DFT results

[r²SCAN] Mo impurity at the (11-24) symmetric tilt boundary with [1-100] tilt axis in hexagonal close-packed Ru, substituting for Ru 2.6 Å from the boundary plane, one solute atom per 0.65 nm² (remark: this method missed its lab check): solute segregation energy, referenced to a substitutional site in bulk Ru (negative values favour segregation) = -0.03 eV